Calculated properties

Cu$_5$Au$_5$Al$_2$ (space group C2/m, #12) by r2SCAN -> interband contribution to ε$_2$ at 3 eV 9.3, interband contribution to ε$_2$ at 5 eV 5.1